Computed values

Crystal & Space group & Case & Functional & Result & observed \\
\hline
CeGe2Mn2 & I4/mmm & - & DFT-PBEsol & lattice constant a 3.936 Å; lattice constant c 10.67 Å; density 7.941 g/cm³; mean distance to the nearest neighbour 2.532 Å; shortest distance between two atoms 2.398 Å & a = 4.135, c = 10.928 Å (ThCr2Si2 type, powder, X-ray diffraction) \\
NbSiC$_2$ & P3m1, no. 156 & nitrogen substitutional on carbon (next to 4 Si), substituted fraction x = 1/16 & DFT-PBE & lattice constant a 3.200 Å; lattice constant c 11.06 Å; mean distance from the doped site to its 4 nearest neighbours 1.973 Å; change in volume per atom -0.699 % & - \\
ordered Ge$_{0.25}$Si$_{0.75}$O$_2$ & C2, no. 5 & gallium substitutional on silicon (site 1 of 2), substituted fraction x = 1/6 & DFT-r2SCAN & lattice constant a 7.163 Å; lattice constant b 7.133 Å; lattice constant c 6.919 Å; mean distance from the doped site to its 4 nearest neighbours 1.817 Å; change in volume per atom 2.538 % & - \\
Ga$_2$RuLi & Fm-3m, no. 225 & zinc substitutional on lithium, substituted fraction x = 1/8 & DFT-PBE & lattice constant a 6.082 Å; mean distance from the doped site to its 8 nearest neighbours 2.737 Å; change in volume per atom 0.599 % & - \\